Crystal & Functional & Result \\
\hline
adsorbed Si2Cl6 on Si-terminated tetragonal MoSi2(112) & rev-vdW-DF2 & d_Cl–Si of the adsorbed species 2.05 Å; internal Si-Si bond length of the adsorbate 2.36 Å \\
SiBr3Cl adsorbed on C54-TiSi2(111) with Si termination & rev-vdW-DF2 & d_Cl–Si of the adsorbed species 2.04 Å; d_Si–Br of the adsorbed species 2.21 Å \\